First-principles data

Q: What does DFT-HSE06 give for K4HgAs2 (R-3m)?
A: The calculated lowest direct bandgap is 1.39 eV, the ρ is 3.10 g/cm^3 and the energy relative to competing phases is -104 meV atom⁻¹.

Q: What does r2SCAN+rVV10 give for K2Cu4Te3 (P-62m)?
A: The calculated band-gap energy is 0.57 eV.

Task: estimate the DFT-r2SCAN result for ThPt5Sn (R-3m).
Answer: ρ 16.93 g/cm^3, energy relative to competing phases 43 meV atom⁻¹, cohesive energy Ec 6.21 eV/atom and N(EF) 0.37 per eV per atom

Q: What does G₀W₀@r2SCAN, before the exciton give for SiHS (Fdd2)?
A: The calculated G0W0 band gap without excitonic effects is 5.25 eV.

Q: What does DFT-r2SCAN give for Th(SO4)(TeO3) (P2_1/c) (gap: HSE06, wavelength: 589, thickness: 500)?
A: The calculated EP at the smallest direct gap is 0.57 eV.

Task: estimate the r2SCAN+rVV10 result for Pb2FeWO6 (P21/c).
Answer: calculated band-gap energy 0.00 eV

Q: What does DFT-r2SCAN give for NaLuO2 (C2/c)?
A: The atomic volume is 12.9 A^3/atom.

Task: estimate the DFT-HSE06 result for Ba2SnTe3 (Imm2).
Answer: calculated band-gap energy 1.26 eV

Task: estimate the r2SCAN+U result for ZnNiF5 (C2/c).
Answer: atomic volume 11.3 A^3/atom

Task: estimate the r2SCAN+U result for Sr3Fe2TeO9 (P-3m1).
Answer: ρ 5.78 g/cm^3 and energy relative to competing phases -23 meV atom⁻¹

Task: estimate the DFT-r2SCAN result for Pd2IBrCl2 (Pc).
Answer: E_exf per unit area 5.9 meV Å⁻²

Q: What does r2SCAN+U give for Na4Tl3FeO8 (C2/m)?
A: The calculated band-gap energy is 1.16 eV.